In in Si(001) under I at Δμ = −0.76 eV by DFT-r2SCAN -> surface energy σ 1.13 J m-2, mean surface stress τ -0.545 N/m, distance from a phase boundary 0.23 eV, segregation energy E_seg -1.62 eV